compound	functional	length of the Ti–N bond in the adsorbed state [Å]	longest carbon-nitrogen bond length in the adsorbate [Å]
Ti(CH3NCH2) on the Si/Ti-terminated (0001) surface of Ti5Si3	rev-vdW-DF2	2.12	1.47